Simulation summary

Within PET-MAD-S 1.6 (machine-learned potential), B2AsP (space group Pmc21) is found to have a ΔH$_{mix}$ relative to BP (P63mc) and BAs (P63mc) of 15.35 meV per atom.

A (110)-oriented surface of FeNi$_5$ (space group No. 123) (film thickness 6.9 Å) was studied in SOGGA, where its work function φ equals 4.77 eV.